First-principles data

CHGNet 0.3.0 (machine-learned potential) predicts that a monoclinic ordered GeS₀.₅Te₀.₅(010) slab (Cm, monoclinic) (8.0 Å thick) has a surface energy of 0.10 J/m^2.
TPSS predicts that an orthorhombic ordered Sn₀.₅Si₀.₅O₂(010) slab (Cmmm, orthorhombic) (16.1 Å thick) (remark: doubtful: it includes the strain energy of another functional's geometry) has a surface energy of 1.22 J/m^2.
MACE-MPA-0+D3(BJ) (machine-learned potential) predicts that an orthorhombic Na₂O₄Se(010) slab (Fddd, orthorhombic) (12.9 Å thick) has a surface energy of 0.67 J/m^2.
revPBE gives an orthorhombic CoP(001) slab (Pnma, orthorhombic) (10.9 Å thick) (remark: doubtful: it includes the strain energy of another functional's geometry) a surface energy of 1.23 J/m^2.
MACE-MPA-0 (machine-learned potential) predicts that a fluorite-type CoSi₂(111) slab (15.5 Å thick) has a surface energy of 1.51 J/m^2.
PBE+U predicts that a trigonal CuO₂Zn(11-20) slab (P3m1, trigonal) (9.6 Å thick) (remark: doubtful: it includes the strain energy of another functional's geometry) has a surface energy of 0.91 J/m^2.
r²SCAN gives a monoclinic Nb₂Se₃(010) slab (P2₁/m, monoclinic) (6.9 Å thick) (remark: doubtful: it includes the strain energy of another functional's geometry) a surface energy of 0.81 J/m^2.
MACE-MPA-0 (machine-learned potential) gives an orthorhombic PtSi₂Ti(100) slab (Pmn2₁, orthorhombic) (8.1 Å thick) a surface energy of 1.23 J/m^2.